formula  symmetry  case  theory  remark  result
Cd2ZnS2Se  No. 1  -  HSE06  -  minimum optical phonon frequency ω_min at the Γ point (imaginary modes negative) 23.19 1/cm
intermetallic Rh2In3  No. 164  uniaxial [0001] strain of -1.6%  HSE06  -  atomic volume 19.0 Å³ per atom
sodium palladium oxide Na2PdO3  No. 12  -  r2SCAN  doubtful  reciprocal of the direction-averaged inverse hole effective mass 2.070 mₑ
intermetallic TiNi5Al4  No. 123  -  HISS+SOC  -  calculated energy band gap 0.00 eV
CaMg2Ag2  I4/mmm  -  PET-MAD-S 1.6 (machine-learned potential)  -  bulk modulus K 47 GPa
intermetallic TaWNb4  No. 65  -  AM05  -  electronic density of states near the Fermi level (within about 0.2 eV) 1.156 states/eV per atom
infinite-layer CuSrO2  -  uniaxial [110] strain of +1.2%  PBEsol  -  electronic density of states near the Fermi level (within about 0.2 eV) 0.180 states/eV per atom; mean Fermi speed 6.692 10⁵ m/s; direction-averaged ωp 4.105 eV; ρ0λ averaged over transport directions 20.20 10⁻¹⁶ Ω m²; E_strain 1.467 meV atom⁻¹; uniaxial stress (tension positive) 3.028 GPa
MnP-type VS  -  sheared by +2.25% between the [001] and [100] axes  HSE06  -  calculated energy band gap 0.00 eV